[PET-OMat-S+D3(BJ) (machine-learned potential)] BiAs3Te3 (Cm, No. 8): formation energy referenced to the R-3m phases of Bi4Te3 and As4Te3 = 24.74 meV atom⁻¹